Simulation summary

amorphous Ga-Zn-O with Ga:Zn = 5:1, O atom (neighbours Ga at 1.85 Å (which has 4 O), Ga at 1.92 Å (4 O), Ga at 1.99 Å (4 O); 2.22 Å from the defect) at an O vacancy (charge +2; the missing O was bonded to 4 Ga; nearest metals Ga at 1.9 Å, Ga at 2.1 Å, Ga at 2.2 Å, Ga at 2.4 Å and Ga at 3.6 Å)
functional: r²SCAN with a full core hole
remark: such values missed their lab check; a learned potential made the glass
shift of the onset of the O K-edge absorption (relative to the same atom without the defect): 0.12 eV
shift of the centroid of the O K-edge absorption (relative to the same atom without the defect): -0.51 eV

amorphous Ga-Zn-O with Ga:Zn = 1:1, O atom (neighbours Ga at 1.85 Å (which has 4 O), Ga at 1.91 Å (4 O), Zn at 2.11 Å (4 O); 1.55 Å from the defect) at an O vacancy (charge +2; the missing O was bonded to 2 Ga and 2 Zn; nearest metals Ga at 1.8 Å, Ga at 2.0 Å, Zn at 2.1 Å, Zn at 2.6 Å and Zn at 3.4 Å)
functional: r²SCAN with half a core hole
remark: such values missed their lab check; a learned potential made the glass
shift of the onset of the O K-edge absorption (relative to the same atom without the defect): 0.23 eV
shift of the centroid of the O K-edge absorption (relative to the same atom without the defect): -0.33 eV